First-principles data

| Crystal | Case | Functional | Length of the breaking Mo–C bond [angstrom] | Mo-C Mayer bond order (breaking bond) | Length of the breaking H–N bond [angstrom] | H-N Mayer bond order (breaking bond) | Length of the forming Mo–N bond [angstrom] | Mayer bond order (MBO) of the Mo–N bond being formed |
|---|---|---|---|---|---|---|---|---|
| transition state of the gas-phase protolysis Mo(CH2CHCH2)Cp(CO)2 + (CH3)3CNH2 → Mo((CH3)3CNH)Cp(CO)2 + CH3CHCH2 | on the singlet surface | ωB97X-D3(BJ) | 2.59 | 0.70 | 1.41 | 0.30 | 2.15 | 0.58 |